- InGaZnO4, recoiling O atom, layered, Ga/Zn-ordered structure, axes b < a < c, bonded to 3 In and 1 Zn, 182-atom cell at 0 K, kicked along [0.54 -0.85 1], 38° from pointing at a bonded neighbour, on a line that passes 0.7 Å from the O atom 4.7 Å ahead, one trajectory after a recoil of 18.8 eV: r2SCAN molecular dynamics distance between the initial and final positions of the primary knock-on atom (PKA) 3.5 Å